DFT results

KNa11BiNb3O16 in Cm, neutral V_O defect, O-rich | r²SCANh | defect formation enthalpy ΔH_f 2.13 eV
wolframite indium tantalate, neutral V_O defect, O-rich | r²SCANh | defect formation enthalpy ΔH_f 5.20 eV